Calculated properties

r2SCAN+rVV10 predicts that Fe(100) on top of YNiSb(100) (remark: this method failed a lab check: work of separation) has a work of interfacial separation of 2.57 J/m².
r2SCAN+rVV10 with HSE06 band edges predicts that monolayer ZrSe3 on VS2 (remark: this method failed a lab check: a barrier's change between two contacts, against spectra) has an electron injection barrier of 0.964 eV and a hole injection barrier of 0.26 eV.
r2SCAN with HSE06 band edges gives the GaN(0001)/YSe interface (remark: this method failed its lab check) an electron injection barrier of 0.01 eV and a hole injection barrier of 3.15 eV.
r2SCAN+rVV10 with HSE06 band edges gives the Mg₂Si(110)/AgInTe₂(110) interface a VBO (Mg₂Si relative to AgInTe₂) of 0.42 eV and a CBO (Mg₂Si relative to AgInTe₂) of 0.16 eV.